Calculated properties

Q: What does r2SCAN give for Cs2RuTe3O12 [R-3m]?
A: The net magnetic moment μ is 0.00 μB/atom.

Task: estimate the r2SCAN result for ScHfPt4Si2 [Amm2].
Answer: E_f -1.16 eV atom⁻¹

Q: What does r2SCAN give for NiPd2Zn3 [P4/mmm]?
A: The volume-normalised absorption cross-section of a small spherical particle in water over 400–700 nm is 24 μm²/μm³ and the volume-normalised absorption cross-section of a small spherical particle in water over 700–1350 nm is 5.4 μm²/μm³.

Task: estimate the r2SCAN+rVV10 result for K3NdHo2Te6 [C2/m].
Answer: E_f -1.65 eV atom⁻¹

Task: estimate the r2SCAN+U result for Co2GeO3 [P-1].
Answer: calculated E_g 1.90 eV

Task: estimate the r2SCAN+rVV10 result for AgPbBiBr6 [P-31c].
Answer: average QTAIM atomic volume of Ag 19.7 Å3, average QTAIM atomic volume of Pb 25.7 Å3, average QTAIM atomic volume of Bi 22.0 Å3 and average QTAIM atomic volume of Br 37.6 Å3

Q: What does r2SCAN + spin-orbit coupling give for Ba3Sc2Bi4 [C2/m]?
A: The SOC-induced valence-band spin splitting is 0.00 meV, the spin-splitting parameter α of the valence band is 0.00 eV Å, the spin-splitting energy ΔE (CB) is 0.00 meV and the CB spin-splitting coefficient α is 0.00 eV Å.

Task: estimate the r2SCAN result for Hf3Zn4Ga2 [C2/m].
Answer: volume-normalised absorption cross-section of a small spherical particle in water over 400–700 nm 14 μm²/μm³ and volume-normalised absorption cross-section of a small spherical particle in water over 700–1350 nm 5.4 μm²/μm³

Task: estimate the r2SCAN result for Hf2Ni6Pt [C2/m].
Answer: net magnetic moment μ 0.00 μB/atom

Q: What does r2SCAN give for Fe2CoAl8 [C2/m]?
A: The C44 is 80.5 GPa, the C55 is 60.9 GPa, the C66 is 56.8 GPa, the C15 is -6.0 GPa, the C25 is -20.5 GPa and the C35 is 13.8 GPa.

Q: What does r2SCAN give for K3Eu(PO4)2 [P21/m]?
A: The average QTAIM atomic volume of K is 18.1 Å3, the average QTAIM atomic volume of Eu is 15.0 Å3, the average QTAIM atomic volume of P is 2.8 Å3 and the average QTAIM atomic volume of O is 15.5 Å3.

Q: What does r2SCAN give for Ta2Ru5B2P [P4/mbm]?
A: The calculated band gap with SOC is 0.00 eV.

Task: estimate the r2SCAN result for LaCo2Ge2 [I4/mmm].
Answer: La 5d PDOS at E_F (states/eV/La atom) 0.72, La 4f PDOS at E_F (states/eV/La atom) 0.076, Co 3d PDOS at E_F (states/eV/Co atom) 0.80, Ge 4s PDOS at E_F (states/eV/Ge atom) 0.028 and Ge 4p PDOS at E_F (states/eV/Ge atom) 0.27

Task: estimate the r2SCAN result for RhPt2 [Immm].
Answer: principal component of the electric field gradient at the rhodium site 0.86 ×10²¹ V/m² and asymmetry parameter η of the Rh EFG tensor 0.76

Q: What does r2SCAN+U give for CrV2O4 [I41/a]?
A: The DOS effective mass m_d* of the conduction band is 4.7 m0, the N_C (300 K) is 2.5e+20 cm⁻³, the spacing of the two lowest conduction bands in the spin channel of the CBM is 0.00 eV, the separation between the spin-up and spin-down conduction band minima is 0.30 eV, the effective mass of holes is 4.3 m0 and the DOS effective mass m*_DOS (holes) is 6.7 m0.

Q: What does r2SCAN+rVV10 give for AuScSe2 [R-3m]?
A: The m* of holes parallel to the (001) plane is 0.41 m0 and the hole effective mass along the c axis is 0.44 m0.